Computed values

| crystal | system | method | remark | saddle-point energy with respect to the gaseous reactant [eV] |
|---|---|---|---|---|
| dissociation of adsorbed HCOOH into adsorbed HCO and OH on Ir(211) with 1.6 ethylcyclopentadienyl (EtCp) per nm² already adsorbed | supercell area of 1.82 nm² | r2SCAN+rVV10//rev-vdW-DF2 | the same calculation in rev-vdW-DF2 missed its lab check on clean surfaces' barriers; any barrier to entering the layer is left out | -0.85 |
| the reaction Ru(tmm)(CO)3* → Ru(tmm)(CO)2* + CO* on Ru(10-15) precovered with 8.9 O per nm² | 1.69 nm² cell, tmm: trimethylenemethane | rev-vdW-DF2 | this method missed its lab check on clean surfaces' barriers; the layer has a lower arrangement that the search missed; the barrier may be far too high, as the path may not begin at the reactant's lowest pose; the layer rearranges into a higher form than its reference, and a lower one may exist; the search may have missed a lower arrangement of the layer | -2.42 |
| the reaction Mo((CH3)3CN)2Cl2* → Mo(CH3C(CH2)(CH3)N)((CH3)3CN)Cl2* + H* on Mo(110) precovered with 14.3 Zn per nm² | 1.75 nm² cell | RPBE//rev-vdW-DF2 | - | 2.79 |
| the reaction Rh(hfac)(CO)2* → Rh(CF3C(O)CC(CF3)O)(CO)2* + H* on Rh(211) precovered with 10.1 H per nm² | 1.78 nm² cell, hfac: hexafluoroacetylacetonate | RPBE//rev-vdW-DF2 | the barrier may be far too high, as the path may not begin at the reactant's lowest pose | 1.25 |